Task: estimate the r²SCAN with semicore states result for an O atom (bonded to 1 In, 1 Ga and 1 Zn at 1.83 to 2.10 Å) in amorphous In-Ga-Zn oxide (In:Ga:Zn = 4:2:3) (defect-free, quenched sample 4) (remark: such values missed their lab check; a learned potential made the glass).
Answer: nuclear quadrupole coupling constant C_Q of ¹⁷O 4.73 MHz

Task: estimate the LAK on r²SCAN geometries result for an O atom (bonded to 2 In and 1 Zn; to 3 In and 1 Zn without the defect; 2.91 Å from the defect) at an O vacancy (charge +2; the missing O was bonded to 3 In and 2 Zn; nearest metals In at 2.5 Å, In at 2.5 Å, Zn at 2.5 Å, In at 2.6 Å and Zn at 2.7 Å) in amorphous ternary oxide containing indium and zinc in a mole ratio of 1 to 5 (remark: such values missed their lab check; a learned potential made the glass; the sign means little, as η is near 1).
Answer: nuclear quadrupole coupling constant C_Q of ¹⁷O -4.39 MHz